Relaxed structures from a DFT study of Ta on Si's site at the C core of the Lomer edge dislocation in SiC (F-43m)

They can include metastable forms and reference structures, such as a clean host or a free molecule. Learned potentials proposed many of the starting structures, and made any amorphous part.

The defect in the dipole's cell (C280Si279Ta, net moment 0.9 μB), relaxed in r2SCAN:
560
Lattice="15.3561 -15.482 -1.5404 15.3562 15.482 1.5401 0 0 12.3218" pbc="T T T"
Si 15.314 -13.829 0
C 13.915 -12.661 0
C 16.97 -12.732 0.001
Si 15.751 -9.394 0.001
Si 18.833 -9.44 0.001
Si 12.737 -9.321 0
Si 9.727 -9.209 0
C 20.432 -8.351 0.001
C 14.277 -8.265 0
C 17.315 -8.302 0.001
C 8.188 -8.196 0
C 11.271 -8.209 0
Si 6.649 -5.162 0
Si 9.726 -5.159 0
Si 12.734 -5.064 0
Si 15.734 -4.979 0
Si 18.824 -4.941 0.001
Si 21.966 -4.88 0.001
Si 25.118 -4.883 0
C 8.188 -4.177 0
C 5.178 -4.06 0
C 11.196 -4.056 0
C 14.165 -3.903 0
C 17.217 -3.856 0.001
C 20.341 -3.787 0.001
C 26.745 -3.793 0
C 23.542 -3.693 0.001
Si 7.039 -1.039 0
Si 9.338 -1.035 0
Si 4.181 -0.682 0.001
Si 12.2 -0.672 0
Si 1.127 -0.591 0.002
Si 15.251 -0.577 0
Si 18.355 -0.512 0.001
Si 28.728 -0.525 0.002
Si 21.549 -0.363 0.001
Si 25.529 -0.372 0.002
C 15.066 -14.915 1.538
Si 14.069 -11.574 1.535
Si 17.13 -11.636 1.534
C 18.76 -10.561 1.541
C 15.665 -10.496 1.524
C 12.678 -10.379 1.54
Si 8.187 -7.183 1.54
Si 11.271 -7.186 1.539
Si 14.286 -7.187 1.533
Si 17.33 -7.181 1.535
Si 20.438 -7.198 1.54
Si 23.544 -7.206 1.54
C 6.641 -6.177 1.54
C 9.735 -6.176 1.54
C 12.776 -6.115 1.539
C 15.788 -6.078 1.54
C 18.87 -6.069 1.54
C 21.989 -6.035 1.541
Si 8.188 -3.173 1.54
Si 5.252 -3.019 1.54
Si 11.125 -3.011 1.539
Si 14.042 -2.814 1.539
Si 17.098 -2.749 1.539
Si 20.258 -2.658 1.539
Si 26.827 -2.671 1.54
Si 23.54 -2.537 1.54
C 6.771 -2.049 1.54
C 9.603 -2.046 1.54
C 3.931 -1.763 1.54
C 12.446 -1.756 1.539
C 15.467 -1.666 1.54
C 18.563 -1.608 1.54
C 28.526 -1.618 1.54
C 21.774 -1.477 1.54
C 25.311 -1.485 1.54
Si 6.239 1.435 1.54
Si 10.144 1.435 1.54
Si 3.053 1.591 1.541
Si 13.328 1.599 1.54
Si 16.416 1.664 1.54
Si 27.643 1.748 1.54
Si 19.435 1.76 1.541
Si 22.251 2.086 1.541
Si 24.828 2.081 1.54
C 8.185 2.409 1.54
C 4.78 2.654 1.541
C 11.595 2.657 1.539
C 14.762 2.759 1.539
C 17.814 2.832 1.54
C 20.699 3.05 1.541
C 26.386 3.043 1.54
C 23.543 3.321 1.541
Si 6.624 5.945 1.541
Si 9.752 5.943 1.54
Si 12.901 6.038 1.54
Si 15.981 6.084 1.54
Si 18.991 6.163 1.54
Si 22 6.274 1.54
C 8.186 7.11 1.541
C 11.297 7.129 1.54
C 14.416 7.178 1.54
C 17.453 7.218 1.54
C 20.46 7.275 1.54
Si 18.996 10.408 1.54
Si 12.908 10.53 1.54
Si 15.998 10.49 1.54
C 14.515 11.619 1.54
C 17.567 11.573 1.54
Si 15.748 -9.389 3.033
Si 15.31 -13.836 3.075
C 13.9 -12.678 3.066
C 16.975 -12.742 3.067
Si 18.836 -9.439 3.076
Si 12.733 -9.323 3.076
Si 9.726 -9.209 3.08
C 20.433 -8.35 3.082
C 14.275 -8.265 3.075
C 17.315 -8.301 3.08
C 8.187 -8.195 3.081
C 11.271 -8.209 3.08
Si 6.649 -5.162 3.08
Si 9.726 -5.159 3.079
Si 12.733 -5.061 3.074
Si 15.735 -4.975 3.074
Si 18.832 -4.93 3.072
Si 21.97 -4.878 3.079
Si 25.119 -4.883 3.08
C 8.188 -4.176 3.08
C 5.178 -4.06 3.081
C 11.195 -4.055 3.079
C 14.165 -3.902 3.079
C 17.219 -3.853 3.079
C 20.347 -3.781 3.077
C 26.746 -3.793 3.081
C 23.544 -3.693 3.081
Si 7.039 -1.039 3.08
Si 9.338 -1.036 3.08
Si 4.181 -0.683 3.079
Si 12.2 -0.673 3.08
Si 1.127 -0.591 3.079
Si 15.251 -0.578 3.08
Si 18.355 -0.513 3.081
Si 28.728 -0.525 3.079
Si 21.548 -0.365 3.081
Si 25.529 -0.372 3.079
C 5.898 0.376 3.081
C 10.48 0.377 3.08
C 2.801 0.507 3.078
C 13.578 0.517 3.079
C 16.666 0.579 3.08
C 19.761 0.676 3.08
C 27.319 0.662 3.077
C 22.722 1.069 3.081
C 24.358 1.065 3.08
Si 8.189 3.579 3.08
Si 4.912 3.761 3.08
Si 11.468 3.763 3.079
Si 14.606 3.852 3.08
Si 17.655 3.919 3.08
Si 20.606 4.1 3.081
Si 26.474 4.094 3.08
Si 23.541 4.286 3.081
C 6.596 4.783 3.081
C 9.777 4.782 3.08
C 12.97 4.922 3.079
C 16.065 4.994 3.08
C 19.052 5.109 3.081
C 22.013 5.27 3.081
C 25.074 5.267 3.081
Si 11.294 8.278 3.08
Si 14.404 8.288 3.08
Si 17.442 8.285 3.08
Si 20.458 8.295 3.081
C 9.742 9.445 3.081
C 12.862 9.406 3.08
C 15.942 9.399 3.08
C 18.953 9.363 3.081
Si 14.634 12.718 3.08
Si 17.691 12.656 3.08
C 16.267 13.806 3.08
C 15.634 -10.57 4.509
C 15.066 -14.911 4.62
Si 17.146 -11.667 4.601
Si 14.034 -11.61 4.599
C 18.759 -10.557 4.621
C 12.67 -10.385 4.617
Si 8.186 -7.183 4.62
Si 11.27 -7.186 4.618
Si 14.286 -7.167 4.59
Si 20.449 -7.193 4.617
Si 23.549 -7.206 4.621
Si 17.357 -7.145 4.592
C 6.641 -6.176 4.621
C 9.735 -6.176 4.621
C 12.774 -6.11 4.616
C 15.794 -6.075 4.618
C 18.888 -6.049 4.61
C 21.995 -6.033 4.621
Si 8.188 -3.173 4.62
Si 5.251 -3.018 4.621
Si 11.126 -3.012 4.62
Si 14.043 -2.815 4.62
Si 17.099 -2.75 4.62
Si 20.259 -2.659 4.62
Si 26.828 -2.67 4.62
Si 23.541 -2.537 4.621
C 6.771 -2.049 4.621
C 9.604 -2.047 4.62
C 3.93 -1.76 4.621
C 12.447 -1.757 4.62
C 15.467 -1.668 4.62
C 18.563 -1.609 4.621
C 28.527 -1.616 4.62
C 21.774 -1.477 4.621
C 25.313 -1.484 4.621
Si 6.241 1.434 4.621
Si 10.145 1.435 4.62
Si 3.058 1.584 4.615
Si 13.328 1.599 4.62
Si 16.416 1.663 4.62
Si 27.634 1.74 4.614
Si 19.435 1.759 4.621
Si 22.249 2.085 4.621
Si 24.825 2.08 4.62
C 8.186 2.409 4.62
C 4.781 2.654 4.621
C 11.596 2.656 4.619
C 14.762 2.759 4.62
C 17.814 2.832 4.62
C 20.698 3.05 4.621
C 26.382 3.04 4.619
C 23.541 3.321 4.621
Si 6.626 5.945 4.62
Si 9.753 5.943 4.62
Si 12.901 6.038 4.62
Si 15.981 6.084 4.62
Si 18.991 6.163 4.621
Si 22 6.274 4.621
C 8.187 7.11 4.621
C 11.298 7.129 4.62
C 14.416 7.178 4.62
C 17.453 7.218 4.621
C 20.46 7.275 4.621
Si 18.996 10.408 4.621
Si 12.908 10.53 4.621
Si 15.998 10.49 4.621
C 14.515 11.62 4.621
C 17.567 11.574 4.621
Si 15.309 -13.834 6.161
C 13.907 -12.666 6.161
C 16.968 -12.727 6.161
Ta 15.809 -9.422 6.162
Si 18.885 -9.438 6.161
Si 12.702 -9.343 6.161
Si 9.718 -9.211 6.161
C 20.461 -8.346 6.162
C 8.184 -8.195 6.161
C 11.263 -8.209 6.161
C 14.216 -8.22 6.162
C 17.441 -8.201 6.161
Si 6.649 -5.162 6.161
Si 9.726 -5.159 6.161
Si 12.736 -5.063 6.161
Si 15.737 -4.976 6.161
Si 18.832 -4.933 6.162
Si 21.971 -4.878 6.162
Si 25.12 -4.883 6.161
C 8.188 -4.177 6.161
C 5.178 -4.06 6.161
C 11.197 -4.057 6.16
C 14.167 -3.904 6.161
C 17.22 -3.856 6.161
C 20.346 -3.784 6.162
C 26.747 -3.792 6.161
C 23.544 -3.692 6.162
Si 7.039 -1.039 6.161
Si 9.338 -1.036 6.16
Si 4.18 -0.68 6.161
Si 12.2 -0.673 6.16
Si 1.126 -0.589 6.161
Si 15.251 -0.579 6.161
Si 18.355 -0.513 6.161
Si 28.727 -0.524 6.16
Si 21.548 -0.365 6.162
Si 25.529 -0.372 6.161
C 5.898 0.377 6.161
C 10.48 0.377 6.16
C 2.8 0.513 6.161
C 13.579 0.516 6.16
C 16.666 0.578 6.16
C 19.761 0.675 6.161
C 27.32 0.664 6.16
C 22.721 1.069 6.161
C 24.357 1.065 6.161
Si 8.191 3.577 6.16
Si 4.917 3.759 6.161
Si 11.469 3.762 6.16
Si 14.607 3.851 6.16
Si 17.654 3.918 6.16
Si 20.605 4.1 6.161
Si 26.464 4.089 6.158
Si 23.537 4.285 6.161
C 6.598 4.784 6.162
C 9.779 4.782 6.16
C 12.97 4.922 6.16
C 16.065 4.994 6.16
C 19.052 5.109 6.161
C 22.011 5.27 6.161
C 25.07 5.267 6.161
Si 11.296 8.278 6.161
Si 14.405 8.288 6.16
Si 17.442 8.285 6.161
Si 20.457 8.295 6.161
C 9.744 9.446 6.161
C 12.863 9.406 6.161
C 15.943 9.399 6.161
C 18.953 9.363 6.161
Si 14.634 12.719 6.161
Si 17.691 12.657 6.161
C 16.267 13.809 6.161
C 15.066 -14.911 7.702
Si 17.146 -11.667 7.722
Si 14.033 -11.61 7.723
C 18.758 -10.557 7.702
C 12.67 -10.385 7.705
Si 8.186 -7.183 7.702
Si 11.27 -7.185 7.704
Si 14.285 -7.167 7.733
Si 20.449 -7.193 7.707
Si 23.549 -7.206 7.702
Si 17.357 -7.145 7.731
C 6.641 -6.176 7.701
C 9.735 -6.176 7.701
C 12.774 -6.11 7.706
C 15.794 -6.075 7.705
C 18.889 -6.049 7.714
C 21.995 -6.032 7.703
Si 8.188 -3.173 7.701
Si 5.251 -3.018 7.701
Si 11.126 -3.012 7.701
Si 14.043 -2.815 7.702
Si 17.099 -2.75 7.703
Si 20.259 -2.659 7.704
Si 26.827 -2.671 7.701
Si 23.54 -2.537 7.702
C 6.771 -2.049 7.701
C 9.604 -2.047 7.701
C 3.93 -1.76 7.701
C 12.447 -1.757 7.701
C 15.467 -1.668 7.701
C 18.563 -1.609 7.702
C 28.526 -1.615 7.701
C 21.774 -1.477 7.702
C 25.312 -1.484 7.702
Si 6.241 1.434 7.701
Si 10.145 1.435 7.701
Si 3.056 1.59 7.702
Si 13.328 1.599 7.7
Si 16.416 1.663 7.701
Si 27.635 1.742 7.701
Si 19.434 1.759 7.701
Si 22.249 2.085 7.702
Si 24.824 2.079 7.701
C 8.186 2.409 7.701
C 4.78 2.655 7.702
C 11.596 2.656 7.7
C 14.762 2.759 7.7
C 17.813 2.832 7.701
C 20.698 3.05 7.702
C 26.382 3.041 7.701
C 23.541 3.321 7.701
Si 6.642 5.944 7.702
Si 9.758 5.943 7.701
Si 12.903 6.038 7.701
Si 15.981 6.084 7.701
Si 18.991 6.163 7.701
Si 21.998 6.274 7.701
C 8.196 7.111 7.701
C 11.3 7.129 7.701
C 14.417 7.178 7.701
C 17.453 7.218 7.701
C 20.459 7.275 7.701
Si 18.996 10.409 7.701
Si 12.909 10.531 7.701
Si 15.998 10.491 7.701
C 14.515 11.62 7.701
C 17.567 11.574 7.701
C 15.631 -10.57 7.814
Si 15.31 -13.836 9.247
Si 18.835 -9.439 9.248
Si 12.732 -9.323 9.246
Si 9.726 -9.209 9.242
C 20.433 -8.35 9.242
C 14.274 -8.265 9.248
C 17.315 -8.301 9.243
C 8.187 -8.195 9.242
C 11.271 -8.209 9.241
Si 6.649 -5.162 9.242
Si 9.726 -5.159 9.242
Si 12.733 -5.06 9.248
Si 15.735 -4.975 9.249
Si 21.97 -4.878 9.244
Si 25.119 -4.883 9.242
C 8.188 -4.176 9.241
C 5.178 -4.06 9.241
C 11.195 -4.055 9.242
C 14.165 -3.902 9.243
C 17.219 -3.853 9.244
C 20.347 -3.781 9.246
C 26.746 -3.792 9.242
C 23.544 -3.692 9.243
Si 7.039 -1.039 9.241
Si 9.338 -1.036 9.241
Si 4.18 -0.68 9.241
Si 12.2 -0.673 9.241
Si 1.126 -0.589 9.242
Si 15.251 -0.578 9.242
Si 18.355 -0.513 9.242
Si 28.727 -0.524 9.242
Si 21.548 -0.365 9.243
Si 25.529 -0.372 9.242
C 5.898 0.377 9.242
C 10.48 0.377 9.241
C 2.799 0.513 9.242
C 13.578 0.517 9.24
C 16.665 0.578 9.241
C 19.76 0.676 9.241
C 27.32 0.664 9.243
C 22.721 1.07 9.242
C 24.357 1.065 9.242
Si 8.191 3.577 9.242
Si 4.917 3.759 9.243
Si 11.469 3.762 9.241
Si 14.606 3.851 9.241
Si 17.654 3.918 9.241
Si 20.604 4.1 9.242
Si 26.464 4.089 9.244
Si 23.537 4.285 9.242
C 6.598 4.783 9.242
C 9.779 4.782 9.241
C 12.97 4.922 9.24
C 16.065 4.994 9.241
C 19.052 5.109 9.241
C 22.011 5.27 9.242
C 25.07 5.267 9.242
Si 11.296 8.278 9.241
Si 14.405 8.288 9.241
Si 17.442 8.285 9.241
Si 20.457 8.295 9.242
C 9.744 9.446 9.242
C 12.864 9.406 9.241
C 15.943 9.399 9.241
C 18.953 9.363 9.242
Si 14.634 12.719 9.241
Si 17.691 12.657 9.241
C 16.267 13.809 9.241
C 13.9 -12.679 9.256
C 16.975 -12.742 9.256
Si 15.747 -9.389 9.29
Si 18.832 -4.93 9.252
C 15.066 -14.915 10.785
Si 14.069 -11.574 10.787
Si 17.13 -11.636 10.79
C 18.76 -10.561 10.783
C 15.666 -10.496 10.799
C 12.678 -10.379 10.782
Si 8.187 -7.183 10.782
Si 11.271 -7.185 10.783
Si 14.286 -7.187 10.79
Si 17.329 -7.181 10.789
Si 20.438 -7.198 10.784
Si 23.544 -7.206 10.782
C 6.641 -6.177 10.782
C 9.735 -6.176 10.781
C 12.776 -6.115 10.783
C 15.788 -6.079 10.783
C 18.87 -6.069 10.784
C 21.989 -6.035 10.783
Si 8.188 -3.173 10.782
Si 5.251 -3.018 10.782
Si 11.125 -3.011 10.782
Si 14.042 -2.814 10.783
Si 17.098 -2.749 10.784
Si 20.258 -2.658 10.785
Si 26.827 -2.671 10.782
Si 23.54 -2.537 10.783
C 6.771 -2.049 10.781
C 9.603 -2.046 10.781
C 3.93 -1.76 10.781
C 12.446 -1.756 10.782
C 15.467 -1.666 10.782
C 18.563 -1.608 10.783
C 28.526 -1.616 10.782
C 21.774 -1.477 10.784
C 25.313 -1.484 10.783
Si 6.241 1.434 10.782
Si 10.145 1.435 10.781
Si 3.058 1.585 10.788
Si 13.328 1.599 10.781
Si 16.416 1.664 10.781
Si 27.634 1.74 10.789
Si 19.435 1.76 10.782
Si 22.249 2.086 10.783
Si 24.825 2.08 10.783
C 8.186 2.409 10.782
C 4.781 2.654 10.783
C 11.596 2.656 10.78
C 14.762 2.759 10.781
C 17.814 2.832 10.781
C 20.698 3.05 10.782
C 26.382 3.04 10.783
C 23.541 3.321 10.782
Si 6.626 5.945 10.783
Si 9.753 5.943 10.782
Si 12.901 6.038 10.781
Si 15.981 6.084 10.781
Si 18.991 6.163 10.782
Si 22 6.274 10.782
C 8.187 7.11 10.782
C 11.298 7.129 10.781
C 14.416 7.178 10.781
C 17.453 7.218 10.781
C 20.46 7.275 10.782
Si 18.996 10.409 10.782
Si 12.908 10.531 10.782
Si 15.998 10.491 10.781
C 14.515 11.62 10.782
C 17.567 11.574 10.781
C 5.897 0.376 12.322
C 10.48 0.378 12.321
C 2.801 0.508 12.325
C 13.578 0.517 12.321
C 16.665 0.579 12.321
C 19.761 0.676 12.322
C 27.319 0.662 12.326
C 22.722 1.07 12.323
C 24.358 1.065 12.323
Si 8.189 3.579 12.322
Si 4.912 3.761 12.324
Si 11.468 3.763 12.321
Si 14.606 3.852 12.321
Si 17.655 3.919 12.321
Si 20.606 4.1 12.322
Si 26.474 4.094 12.322
Si 23.541 4.286 12.322
C 6.596 4.783 12.323
C 9.777 4.782 12.321
C 12.97 4.922 12.321
C 16.065 4.994 12.321
C 19.052 5.109 12.322
C 22.013 5.27 12.322
C 25.074 5.267 12.322
Si 11.294 8.278 12.322
Si 14.404 8.288 12.321
Si 17.442 8.285 12.322
Si 20.458 8.295 12.322
C 9.742 9.445 12.322
C 12.862 9.406 12.322
C 15.942 9.399 12.321
C 18.953 9.363 12.322
Si 14.634 12.719 12.322
Si 17.691 12.657 12.322
C 16.267 13.809 12.322
